Relaxed structures from a DFT study of these cases:
- the reaction Zn* + CH3CN(g) → Zn(CH3CN)* at a top Zn atom (originally bonded to 5 F) on ZnF2(110)
- the reaction Zn(CH3CN)* + 2 F* → Zn vacancy + ZnF2(CH3CN)(g) at a top Zn atom (originally bonded to 5 F) on ZnF2(110)
- the reaction Zn* + 2 F* → Zn vacancy + ZnF2(g) at a top Zn atom (originally bonded to 5 F) on ZnF2(110)
- the reaction Zn* + 2 F* + CH3CN(g) → Zn vacancy + ZnF2(CH3CN)(g) at a top Zn atom (originally bonded to 5 F) on ZnF2(110)
- the vacancy left by removing a top Zn atom (originally bonded to 5 F) and 2 F on ZnF2(110)
- the etch reaction ZnF2(s) + CH3CN(g) → ZnF2(CH3CN)(g) of bulk ZnF2 (P42/mnm)
- a top Zn atom (originally bonded to 5 F) carrying 1 CH3CN on ZnF2(110)

They can include metastable forms and reference structures, such as a clean host or a free molecule. Learned potentials proposed many of the starting structures, and made any amorphous part.

A slab (C2F96H3NZn48), relaxed in r2SCAN+rVV10 with the first 40 atoms held:
150
Lattice="13.2354 0 0 6.6177 12.4841 0 0 0 30" pbc="T T F"
F 0.038 0 6
F 6.654 0 6
F 6.655 3.121 6
F 13.273 3.121 6
F 6.655 6.242 6
F 13.272 6.242 6
F 6.656 9.364 6
F 13.272 9.363 6
F 4.474 1.561 6.997
F 11.092 1.561 6.997
F 4.474 4.682 6.997
F 11.091 4.682 6.997
F 4.474 7.803 6.997
F 11.091 7.803 6.997
F 11.091 10.924 6.997
F 17.709 10.924 6.997
Zn 6.56 1.561 7.133
Zn 13.178 1.561 7.133
Zn 6.56 4.682 7.133
Zn 13.178 4.682 7.133
Zn 6.56 7.803 7.133
Zn 13.178 7.803 7.133
Zn 6.56 10.924 7.133
Zn 13.178 10.924 7.133
F 2.024 1.561 7.246
F 8.642 1.561 7.245
F 8.642 4.682 7.246
F 15.259 4.682 7.246
F 8.642 7.803 7.246
F 15.259 7.803 7.245
F 8.642 10.924 7.246
F 15.259 10.924 7.246
Zn 3.267 0 7.312
Zn 9.885 0 7.311
Zn 3.267 3.121 7.311
Zn 9.884 3.121 7.311
Zn 9.884 6.242 7.312
Zn 16.502 6.242 7.311
Zn 9.884 9.363 7.312
Zn 16.502 9.363 7.311
F 13.077 0.003 8.558
F 6.463 3.121 8.561
F 13.081 3.123 8.559
F 6.463 6.242 8.562
F 13.081 6.244 8.558
F 6.462 9.362 8.559
F 13.082 9.361 8.558
F 13.079 12.482 8.56
F 3.414 0.007 9.258
F 3.405 3.119 9.264
F 10.021 3.147 9.267
F 3.4 6.243 9.264
F 10.018 6.242 9.286
F 10.028 9.333 9.263
F 16.637 9.365 9.264
F 16.644 12.483 9.26
F 1.326 1.56 10.438
F 7.937 1.556 10.433
F 14.56 4.678 10.438
F 14.559 7.807 10.448
F 7.936 10.93 10.422
F 14.561 10.925 10.437
Zn 9.928 1.565 10.53
F 7.939 4.684 10.466
Zn 13.235 6.24 10.549
F 7.94 7.798 10.465
Zn 9.928 10.922 10.516
Zn 0.002 0.001 10.56
Zn 6.62 0 10.564
Zn 3.312 1.563 10.561
Zn 6.621 3.12 10.561
Zn 13.235 3.118 10.558
Zn 3.311 4.681 10.554
Zn 9.927 4.703 10.617
Zn 6.616 6.242 10.563
Zn 9.929 7.776 10.619
Zn 16.547 7.804 10.553
Zn 6.623 9.364 10.557
Zn 13.237 9.367 10.552
Zn 16.548 10.925 10.557
F 5.297 1.556 10.68
F 11.917 1.559 10.675
F 5.294 4.677 10.669
F 11.921 4.681 10.688
F 5.294 7.807 10.668
F 11.924 7.805 10.695
F 11.92 10.924 10.677
F 18.532 10.928 10.674
F 9.83 0.002 11.846
F 9.829 3.091 11.834
F 9.816 9.4 11.815
F 9.834 12.478 11.841
F 3.224 3.124 11.857
F 9.843 6.236 11.947
F 16.457 6.243 11.851
F 16.46 9.363 11.855
F 13.434 6.233 12.548
F 0.161 0.002 12.565
F 6.744 3.102 12.562
F 13.414 3.101 12.56
F 6.72 6.24 12.562
F 6.738 9.384 12.557
F 13.43 9.395 12.564
F 13.397 12.478 12.572
F 11.259 7.869 13.717
Zn 3.349 0.006 13.788
Zn 3.373 3.124 13.806
Zn 9.993 3.104 13.781
F 11.253 4.631 13.792
Zn 3.349 6.242 13.798
Zn 9.987 9.381 13.755
Zn 16.612 9.361 13.801
Zn 16.579 12.477 13.795
F 11.225 1.541 13.892
F 4.602 1.551 13.886
F 4.601 4.689 13.911
F 4.598 7.792 13.913
Zn 13.296 7.808 13.906
F 11.229 10.939 13.89
F 17.832 10.933 13.887
Zn 6.685 1.553 13.992
Zn 13.303 1.564 13.995
F 8.747 4.609 14.041
Zn 6.693 4.674 13.987
Zn 13.294 4.674 13.958
Zn 9.967 6.24 13.982
Zn 6.691 7.806 13.981
F 8.743 7.879 14.008
Zn 6.684 10.927 13.986
Zn 13.301 10.915 14.003
F 8.766 1.546 14.124
F 2.154 1.574 14.127
F 15.383 4.68 14.12
F 15.379 7.813 14.113
F 8.771 10.936 14.119
F 15.382 10.904 14.145
F 13.233 0.002 15.134
F 6.569 3.111 15.131
F 13.219 3.133 15.135
F 6.656 6.242 15.125
F 13.263 6.26 15.109
F 13.181 9.326 15.148
F 6.573 9.369 15.126
F 13.224 12.472 15.143
N 10.344 6.412 15.96
C 11.137 6.799 16.698
H 12.621 8.16 17.108
C 12.128 7.316 17.599
H 12.868 6.542 17.797
H 11.659 7.642 18.528

A slab (C2F96H3NZn48), relaxed in r2SCAN+rVV10 with the first 40 atoms held:
150
Lattice="13.2354 0 0 6.6177 12.4841 0 0 0 30" pbc="T T F"
F 0.038 0 6
F 6.654 0 6
F 6.655 3.121 6
F 13.273 3.121 6
F 6.655 6.242 6
F 13.272 6.242 6
F 6.656 9.364 6
F 13.272 9.363 6
F 4.474 1.561 6.997
F 11.092 1.561 6.997
F 4.474 4.682 6.997
F 11.091 4.682 6.997
F 4.474 7.803 6.997
F 11.091 7.803 6.997
F 11.091 10.924 6.997
F 17.709 10.924 6.997
Zn 6.56 1.561 7.133
Zn 13.178 1.561 7.133
Zn 6.56 4.682 7.133
Zn 13.178 4.682 7.133
Zn 6.56 7.803 7.133
Zn 13.178 7.803 7.133
Zn 6.56 10.924 7.133
Zn 13.178 10.924 7.133
F 2.024 1.561 7.246
F 8.642 1.561 7.245
F 8.642 4.682 7.246
F 15.259 4.682 7.246
F 8.642 7.803 7.246
F 15.259 7.803 7.245
F 8.642 10.924 7.246
F 15.259 10.924 7.246
Zn 3.267 0 7.312
Zn 9.885 0 7.311
Zn 3.267 3.121 7.311
Zn 9.884 3.121 7.311
Zn 9.884 6.242 7.312
Zn 16.502 6.242 7.311
Zn 9.884 9.363 7.312
Zn 16.502 9.363 7.311
F 6.466 0.001 8.558
F 13.085 -0.001 8.56
F 6.469 3.125 8.561
F 13.086 3.12 8.561
F 6.468 6.243 8.56
F 13.084 6.242 8.562
F 6.468 9.358 8.56
F 13.085 9.363 8.56
F 3.399 0.009 9.259
F 3.394 3.119 9.265
F 10.009 3.147 9.266
F 3.399 6.243 9.264
F 9.994 6.242 9.286
F 10.007 9.332 9.263
F 16.632 9.365 9.265
F 16.634 12.481 9.261
F 7.935 1.556 10.445
F 7.931 10.926 10.445
F 1.321 1.56 10.456
Zn 9.927 1.561 10.529
F 7.932 4.686 10.491
F 14.557 4.681 10.452
F 7.929 7.798 10.505
F 14.557 7.804 10.452
Zn 9.926 10.925 10.515
F 14.557 10.923 10.451
Zn 6.616 0 10.562
Zn 13.233 0.001 10.566
Zn 3.306 1.564 10.564
Zn 6.615 3.117 10.56
Zn 13.23 3.121 10.563
Zn 3.303 4.681 10.554
Zn 9.924 4.701 10.616
Zn 6.604 6.239 10.553
Zn 13.228 6.242 10.565
Zn 9.922 7.776 10.619
Zn 16.539 7.804 10.554
Zn 6.611 9.368 10.556
Zn 13.229 9.363 10.56
Zn 16.54 10.923 10.559
F 5.29 1.556 10.664
F 11.915 1.556 10.664
F 5.288 4.674 10.656
F 11.916 4.679 10.676
F 5.289 7.808 10.663
F 11.915 7.803 10.677
F 11.916 10.929 10.658
F 18.525 10.93 10.66
F 9.844 3.086 11.831
F 9.85 9.404 11.813
F 9.836 12.481 11.843
F 9.845 -0.001 11.85
F 3.227 3.127 11.861
F 9.889 6.234 11.944
F 16.469 6.243 11.856
F 16.465 9.361 11.86
F 6.753 0.002 12.568
F 6.705 3.093 12.563
F 13.385 3.107 12.564
F 6.655 6.231 12.561
F 13.395 6.24 12.563
F 6.677 9.404 12.567
F 13.388 9.377 12.562
F 6.749 12.478 12.575
Zn 3.345 0.01 13.791
Zn 3.342 3.128 13.812
Zn 9.961 3.098 13.78
Zn 3.332 6.242 13.803
F 11.221 7.868 13.839
Zn 9.967 9.387 13.757
Zn 16.567 9.358 13.809
Zn 16.588 12.474 13.799
F 11.212 1.54 13.905
F 4.585 1.571 13.912
F 11.22 4.617 13.859
F 4.585 4.692 13.945
F 4.583 7.802 13.942
Zn 6.666 7.806 13.923
F 8.701 7.883 13.867
F 11.209 10.945 13.895
F 17.824 10.906 13.946
Zn 6.669 1.565 13.998
Zn 13.288 1.551 13.996
F 8.71 4.613 13.953
Zn 6.672 4.678 13.969
Zn 13.27 4.672 13.988
Zn 9.997 6.239 13.979
Zn 13.268 7.808 13.983
Zn 6.67 10.912 14.013
Zn 13.286 10.929 13.99
F 8.752 1.541 14.118
F 2.136 1.561 14.115
F 15.364 4.683 14.117
F 15.362 7.799 14.118
F 8.751 10.938 14.118
F 15.371 10.924 14.112
F 6.587 0.005 15.138
F 6.59 3.134 15.143
F 13.234 3.11 15.137
F 13.174 6.243 15.118
F 6.647 6.26 15.133
F 13.228 9.371 15.134
F 19.828 12.473 15.147
F 6.642 9.325 15.161
N 9.708 6.383 15.975
C 8.902 6.714 16.726
H 7.353 7.991 17.179
C 7.888 7.157 17.642
H 7.182 6.345 17.817
H 8.343 7.474 18.581

A slab (C2F96H3NZn48), relaxed in r2SCAN+rVV10 with the first 40 atoms held:
150
Lattice="13.2354 0 0 6.6177 12.4841 0 0 0 30" pbc="T T F"
F 0.038 0 6
F 6.654 0 6
F 6.655 3.121 6
F 13.273 3.121 6
F 6.655 6.242 6
F 13.272 6.242 6
F 6.656 9.364 6
F 13.272 9.363 6
F 4.474 1.561 6.997
F 11.092 1.561 6.997
F 4.474 4.682 6.997
F 11.091 4.682 6.997
F 4.474 7.803 6.997
F 11.091 7.803 6.997
F 11.091 10.924 6.997
F 17.709 10.924 6.997
Zn 6.56 1.561 7.133
Zn 13.178 1.561 7.133
Zn 6.56 4.682 7.133
Zn 13.178 4.682 7.133
Zn 6.56 7.803 7.133
Zn 13.178 7.803 7.133
Zn 6.56 10.924 7.133
Zn 13.178 10.924 7.133
F 2.024 1.561 7.246
F 8.642 1.561 7.245
F 8.642 4.682 7.246
F 15.259 4.682 7.246
F 8.642 7.803 7.246
F 15.259 7.803 7.245
F 8.642 10.924 7.246
F 15.259 10.924 7.246
Zn 3.267 0 7.312
Zn 9.885 0 7.311
Zn 3.267 3.121 7.311
Zn 9.884 3.121 7.311
Zn 9.884 6.242 7.312
Zn 16.502 6.242 7.311
Zn 9.884 9.363 7.312
Zn 16.502 9.363 7.311
F 6.461 -0.001 8.559
F 13.079 0.002 8.558
F 6.466 3.124 8.561
F 13.084 3.123 8.56
F 6.466 6.243 8.563
F 13.082 6.243 8.562
F 6.466 9.362 8.561
F 13.083 9.363 8.56
F 3.407 0.008 9.259
F 3.399 3.121 9.265
F 10.018 3.147 9.263
F 3.401 6.243 9.264
F 10.007 6.242 9.283
F 10.018 9.339 9.263
F 16.634 9.364 9.265
F 16.641 12.477 9.259
F 1.324 1.56 10.444
F 7.933 1.555 10.434
F 14.559 4.682 10.446
F 14.559 7.804 10.447
F 7.933 10.931 10.433
F 14.559 10.925 10.445
Zn 9.926 1.559 10.522
F 7.935 4.686 10.478
F 7.935 7.799 10.478
Zn 9.926 10.926 10.521
Zn 6.615 0 10.562
Zn 13.233 0.002 10.562
Zn 3.309 1.566 10.56
Zn 6.618 3.12 10.561
Zn 13.234 3.122 10.56
Zn 3.307 4.683 10.555
Zn 9.925 4.701 10.608
Zn 6.609 6.243 10.564
Zn 13.232 6.243 10.562
Zn 9.925 7.783 10.608
Zn 16.543 7.803 10.555
Zn 6.618 9.366 10.561
Zn 13.233 9.365 10.56
Zn 16.543 10.919 10.56
F 5.293 1.558 10.672
F 11.916 1.56 10.67
F 5.291 4.677 10.666
F 11.918 4.682 10.685
F 5.291 7.809 10.666
F 11.918 7.804 10.685
F 11.916 10.926 10.67
F 18.528 10.927 10.671
F 3.218 0 11.843
F 9.835 0 11.844
F 9.824 3.085 11.819
F 9.824 9.401 11.817
F 3.226 3.127 11.86
F 9.858 6.242 11.932
F 16.465 6.243 11.857
F 16.46 9.359 11.86
F 0.146 0.001 12.568
F 6.763 0.002 12.569
F 6.722 3.099 12.565
F 13.412 3.103 12.561
F 6.689 6.242 12.569
F 13.42 6.243 12.562
F 6.721 9.387 12.565
F 13.412 9.383 12.563
Zn 3.35 0.014 13.79
Zn 3.347 3.132 13.809
Zn 9.972 3.096 13.763
F 11.24 4.61 13.777
Zn 3.349 6.243 13.804
F 11.241 7.876 13.773
Zn 9.974 9.391 13.759
Zn 16.587 9.354 13.809
Zn 16.585 12.472 13.791
F 11.217 1.538 13.887
F 4.591 1.571 13.911
F 4.593 4.689 13.939
Zn 9.997 6.242 13.946
F 4.595 7.797 13.936
F 11.218 10.947 13.89
F 17.828 10.916 13.91
Zn 6.675 1.563 13.996
Zn 13.293 1.561 13.989
F 8.734 4.61 13.987
Zn 6.687 4.68 13.983
Zn 13.277 4.678 13.972
Zn 6.687 7.807 13.981
Zn 13.278 7.808 13.971
F 8.733 7.879 13.983
Zn 6.677 10.923 13.996
Zn 13.295 10.925 13.991
F 8.761 1.54 14.12
F 2.141 1.571 14.123
F 15.369 4.688 14.127
F 15.371 7.798 14.127
F 8.761 10.946 14.118
F 15.377 10.915 14.124
F 6.598 0 15.14
F 13.216 0.001 15.139
F 6.601 3.124 15.144
F 13.211 3.123 15.137
F 6.678 6.244 15.141
F 13.158 6.244 15.121
F 6.6 9.363 15.144
F 13.21 9.361 15.138
N 10.094 6.262 15.957
C 10.096 6.318 17.102
C 10.094 6.389 18.538
H 10.741 5.612 18.943
H 9.077 6.248 18.905
H 10.462 7.365 18.854
